| compound | space group | functional | spectral position of the reflectivity minimum [nm] | R_min at the reflectivity dip [%] |
|---|---|---|---|---|
| Bi3PdBa2 | Pmm2, no. 25 | r2SCAN+rVV10 | 740 | 42 |
| Am2O2Se | P-3m1 | r²SCAN | 680 | 5 |
| Au5Zr | C2/m, no. 12 | r²SCAN | 540 | 44 |
| ScCuTlSe3 | P2_1/m, no. 11 | r2SCAN+rVV10 | 420 | 29 |
| Rh2Mg4Sr | P4_2/mnm, no. 136 | r²SCAN | 410 | 56 |
| Al3PdIr2Hf3 | P-62m, no. 189 | r²SCAN | 550 | 48 |
| CaTiAs2 | R-3m | r²SCAN | 580 | 32 |
| Pt4CeCa | F-43m, no. 216 | r²SCAN | 480 | 51 |
| Cu5PtSc6 | Cmmm, no. 65 | r²SCAN | 460 | 26 |
| CuAg5Se4 | Immm, no. 71 | r²SCAN | 680 | 20 |
| AgNiMg2 | P4/mmm, no. 123 | r²SCAN | 660 | 56 |
| HfCaAsP | R3m, no. 160 | r²SCAN | 430 | 28 |
| YIrC2 | Amm2 | r²SCAN | 470 | 31 |
| AuInAl | P4/nmm | r²SCAN | 600 | 42 |
| GaPt6Ba2Ge | R-3m, no. 166 | r²SCAN | 520 | 47 |
| Ni4CuS8 | F-43m, no. 216 | r²SCAN | 490 | 43 |
| InSc4C2Sb | P-6m2, no. 187 | r²SCAN | 410 | 35 |
| Y4Sr3S8 | C2/m, no. 12 | r2SCAN+rVV10 | 670 | 4 |
| Pt4BaSi12 | Im-3, no. 204 | r²SCAN | 560 | 39 |
| ZnAu4Sc5 | P4/mmm, no. 123 | r²SCAN | 500 | 30 |
| SnGa4In | P6/mmm, no. 191 | r²SCAN | 670 | 72 |
| Sc5SeS5 | C2/m, no. 12 | r²SCAN | 560 | 6 |
| PtTi2Te6 | P-31m | r2SCAN+rVV10 | 630 | 39 |
| HgCu2GeTe3S | Cm, no. 8 | r2SCAN+rVV10 | 550 | 32 |